First-principles data

Q: What does DFT (r2SCAN) give for an added fluorine atom in amorphous Cu50Ta50 (in one cell, at the highest saddle of the easiest endless path, with nearby atoms Cu 2.04, Ta 2.07, Ta 2.17, Cu 2.25 Å away) (remark: a learned potential made the glass)?
A: The Bader charge of F is -0.81 e, the rough partial volume of F is 11.8 Å³ and the largest displacement of a host atom (one of Cu) is 1.07 Å.

Task: estimate the r²SCAN+rVV10//rev-vdW-DF2 result for the reaction Ru(CH2CHCH2)2(cod)* + H* → Ru(CH2CHCH2)(cod)* + CH3CHCH2* on Ru(0001) precovered with 10.1 H per nm² (1.59 nm² cell, cod: 1,5-cyclooctadiene) (remark: the same calculation in rev-vdW-DF2 missed its lab check on clean surfaces' barriers; the search may have missed a lower arrangement of the layer; only an estimate, as no saddle converged; the clean surface's cell may differ in width).
Answer: energy of the transition state less that on the clean surface, both relative to the gas 0.39 eV

Q: What does hybrid DFT (HSE06) give for an interstitial O atom near the interface of Al2O3 with Al0.25Ga0.75N(0001) (3.8 Å into the amorphous Al2O3 from interface 1, the Ga face, (0001), of Al0.25Ga0.75N against Al2O3, bonded to 2 Al + 1 O at charge 0, bonded to 3 Al at charge -2) (remark: one site in one model; a metastable level; this method missed its lab check)?
A: The transition level above valence band of Al0.25Ga0.75N (0/-1) is 1.74 eV, the transition level below conduction band of Al0.25Ga0.75N (0/-1) is 1.98 eV, the transition level above valence band of amorphous Al2O3 (0/-1) is 2.27 eV, the transition level below conduction band of amorphous Al2O3 (0/-1) is 3.17 eV, the transition level above valence band of Al0.25Ga0.75N (-1/-2) is 1.40 eV and the transition level below conduction band of Al0.25Ga0.75N (-1/-2) is 2.31 eV.

Task: estimate the harmonic transition-state theory on RPBE//rev-vdW-DF2 result for the reaction Ir(MeCp)(cod)* → Ir(MeCp)* + cod* on Ir(111) precovered with 1.2 (MeCp) per nm² (1.61 nm² cell, cod: 1,5-cyclooctadiene) (remark: a lower path, on which other bonds change too, may exist; DFT didn't follow the whole path; may be too fast, as any rise to the separated fragments isn't counted; the reactant is unbound in this method, so this means little).
Answer: log10 of the forward rate constant in s⁻¹ (200 °C) -16.5, log10 of the forward rate constant in s⁻¹ (300 °C) -11.3 and log10 of the forward rate constant in s⁻¹ (400 °C) -7.6

Task: estimate the r²SCAN+rVV10 result for the etch step (*Cl)2(*PH)GaCl → the surface without it + GaCl3(g) (GaCl3 leaving; once the site has reacted with 3 HCl) on clean GaP(110) (1.25 nm² cell) (remark: not checked against measurements).
Answer: reaction energy (to the separated products) 1.86 eV

Task: estimate the hybrid DFT (HSE06) result for Mg on C's site next to Si on C's site in C (Fd-3m) (charge +1, spin 1/2, about Cs symmetry, nucleus: Si with 3 C at 1.82 Å and 1 Mg at 2.23 Å, part of the defect, 2.38 Å from the atom with the most spin) (remark: probably depends on the cell's size).
Answer: net spin on the atom (in its Voronoi cell) -0.004 electrons, net s spin on the atom (in its PAW sphere) -0.005 electrons, net p spin on the atom (in its PAW sphere) -0.014 electrons and net d spin on the atom (in its PAW sphere) 0.021 electrons

Q: What does ωB97M-V/C-PCM//B3LYP-D4 with no outer waters and a literature proton hydration energy give for the ionization equilibrium [Ce(C2H6O7P2)(H2O)6]⁺ ⇌ H⁺ + [Ce(C2H5O7P2)(H2O)6] in aqueous media (ligand, in any protonation state: 1-hydroxyethane-1,1-diphosphonate) (remark: the same calculation in ωB97M-V/SMD missed its lab check)?
A: The pKa at 25 °C is 3.8.

Q: What does DD-r²SCAN give for chromium incorporated on the lanthanum sublattice (Cr_La) in A-La2O3 (net spin 5 μB at charge -2 and 4 μB at charge -3) (remark: one charge is never the lowest (negative U); the spin is unsure; it has rearranged away from the named sites; such values missed their lab check)?
A: The relaxation energy (charge -2, from the geometry of charge -3) is 0.93 eV, the Huang Rhys factor (charge -2, from the geometry of charge -3) is 54, the effective phonon energy (charge -2, along the -2/-3 configuration coordinate) is 13 meV and the effective phonon energy (charge -3, along the -2/-3 configuration coordinate) is 14 meV.

Task: estimate the binary-encounter-Bethe (BEB) theory on G0W0 levels//ωB97X-D3(BJ) result for gaseous Sn(OtBu)3 (name: tris(tert-butoxo)tin) (remark: this method missed its lab check).
Answer: peak total electron-impact ionization cross section 44.9 Å²

Q: What does DFT (r2SCAN) give for an oxygen–scandium defect pair (O_N–Sc_Ga) in gallium nitride GaN (charge +1, atom: N with 3 Ga at 1.94 to 1.95 Å and 1 Sc at 2.06 Å, 2.1 Å from the defect)?
A: The Bader charge of N (ground state) is -1.66 e and the change in the Bader charge of N (from the perfect crystal) is -0.05 e.

Task: estimate the DFT (r2SCAN) result for a Zn atom (bonded to 5 O; to 4 O without the defect; 2.57 Å from the defect) at interstitial H (charge -1; as a hydroxyl; nearest metals Zn at 2.3 Å, Zn at 2.4 Å, Zn at 2.6 Å, Ga at 2.8 Å and Ga at 3.5 Å) in In-Ga-Zn oxide (amorphous, 1:2:1 metal atomic ratio) (remark: such values missed their lab check; a learned potential made the glass; metals trap two of the electrons, and in HSE06 such forms are almost never as stable as charge +1; includes a lasting rearrangement of the glass).
Answer: quadrupole coupling C_Q of ⁶⁷Zn -20.3 MHz and field-gradient asymmetry η 0.87

Q: What does r²SCAN+rVV10 give for the etch step (*Si)2(*SiF)SiF + CF3(g) → (*Si)2SiF(CF3) + *SiF• (CF3• breaking the Si-Si dimer bond) on (2×1) Si(100) with one fluorine atom chemisorbed on each atom of the surface dimers (1.18 nm² cell)?
A: The Si-C distance at the transition state (a bond that the reaction forms) is 2.55 Å, the Si-Si distance at the transition state (a bond that the reaction breaks) is 2.50 Å and the lower bound on the transition state's imaginary frequency is 204 cm-1.